L12-ordered AgAu3, +1% equibiaxial strain in (001)
functional: r2SCAN meta-GGA
density of states within about 0.2 eV of the Fermi level: 0.255 states/eV per atom
mean Fermi velocity: 10.61 10⁵ m/s
energy relative to the unstrained cell: 1.008 meV/atom
mean in-plane stress, positive in tension: 0.945 GPa

orthorhombic Hf3N5TiZr in Imm2, #44
functional: DFT-LDA
density of states within about 0.2 eV of the Fermi level: 0.346 states/eV per atom

Mn2FeNi3 in Pmmm, -3% uniaxial strain along [100], other dimensions held
functional: DFT (PBEsol)
density of states within about 0.2 eV of the Fermi level: 1.241 states/eV per atom
spin polarisation near the Fermi level: 24.43 %
largest spin moment on one atom: 2.258 μB

InGaSbAs in R3m
functional: DFT (PBE)
density of states within about 0.2 eV of the Fermi level: 0.122 states/eV per atom

hexagonal GeLiPb in P63/mmc, #194
functional: DFT-LDA
remark: doubtful
density of states within about 0.2 eV of the Fermi level: 0.392 states/eV per atom

cubic FeHfO6Sr2 in Fm-3m, #225
functional: AM05
density of states within about 0.2 eV of the Fermi level: 0.375 states/eV per atom
spin polarisation near the Fermi level: -99.99 %
largest spin moment on one atom: 1.583 μB

rhombohedral AlIr4Ni2Pt in R-3m, #166, at the lattice parameters of Co4PtNi2Al
functional: optB88-vdW
density of states within about 0.2 eV of the Fermi level: 1.038 states/eV per atom

PdNiSi2 in P4mm
functional: DFT (PBE)
density of states within about 0.2 eV of the Fermi level: 0.284 states/eV per atom
mean Fermi velocity: 6.231 10⁵ m/s

La2CdGa in Amm2
functional: r2SCAN meta-GGA
density of states within about 0.2 eV of the Fermi level: 0.892 states/eV per atom
mean Fermi velocity: 2.598 10⁵ m/s

orthorhombic tungsten diphosphide (WP2) in Cmc21, #36, [010] axis strained uniaxially by +2%
functional: r2SCAN+rVV10
density of states within about 0.2 eV of the Fermi level: 0.174 states/eV per atom

orthorhombic PdSn4 in Ccce, #68
functional: rev-vdW-DF2
density of states within about 0.2 eV of the Fermi level: 0.332 states/eV per atom

orthorhombic NbTi3 in Imm2, #44
functional: DFT-LDA
density of states within about 0.2 eV of the Fermi level: 1.339 states/eV per atom
mean Fermi velocity: 2.585 10⁵ m/s

PbS6TiV, ultrathin sheet, at the lattice parameters of TiVSnS6
functional: r2SCAN+rVV10
density of states within about 0.2 eV of the Fermi level: 0.391 states/eV per atom

trigonal ClNbSb in P3m1, #156
functional: vdW-DF-cx
density of states within about 0.2 eV of the Fermi level: 0.548 states/eV per atom
mean Fermi velocity: 4.132 10⁵ m/s

titanium nitride (TiN), [111] axis strained by +1.6%, remaining dimensions unchanged
functional: DFT (PBEsol)
density of states within about 0.2 eV of the Fermi level: 0.415 states/eV per atom
mean Fermi velocity: 7.120 10⁵ m/s
energy relative to the unstrained cell: 3.626 meV/atom
uniaxial stress, positive in tension: 8.209 GPa

IrPtSi2 in Pmn21, +1% uniaxial strain along [100]
functional: r2SCAN meta-GGA
density of states within about 0.2 eV of the Fermi level: 0.123 states/eV per atom
energy relative to the unstrained cell: 1.081 meV/atom
uniaxial stress, positive in tension: 2.382 GPa

orthorhombic Hf2NbSi4Ti in Pmmm, #47, -0.8% equibiaxial strain in (100)
functional: DFT (PBEsol)
density of states within about 0.2 eV of the Fermi level: 0.518 states/eV per atom
energy relative to the unstrained cell: 1.421 meV/atom
mean in-plane stress, positive in tension: -1.727 GPa

orthorhombic Cu3Ni3Sn2 in Pmm2, #25
functional: DFT-LDA
density of states within about 0.2 eV of the Fermi level: 0.500 states/eV per atom

hexagonal LiRh in P-6m2, #187, -2% equibiaxial strain in (0001)
functional: r2SCAN meta-GGA
remark: doubtful
density of states within about 0.2 eV of the Fermi level: 0.668 states/eV per atom

monoclinic HfO6RuSr2 in C2/m, #12
functional: PW91
density of states within about 0.2 eV of the Fermi level: 0.293 states/eV per atom
spin polarisation near the Fermi level: -95.24 %
largest spin moment on one atom: 1.395 μB

orthorhombic palladium monosilicide
functional: r2SCAN meta-GGA
density of states within about 0.2 eV of the Fermi level: 0.239 states/eV per atom

orthorhombic Pb2TiZr in Pmma, #51
functional: revPBE+SOC
density of states within about 0.2 eV of the Fermi level: 0.500 states/eV per atom

cubic Cd4SSe3 in Pm-3m, #221, -1% equibiaxial strain in (001)
functional: DFT (PBEsol)
remark: doubtful
density of states within about 0.2 eV of the Fermi level: 0.155 states/eV per atom

monoclinic N3NbTa3Zr2 in Cm, #8
functional: r2SCAN meta-GGA
density of states within about 0.2 eV of the Fermi level: 0.302 states/eV per atom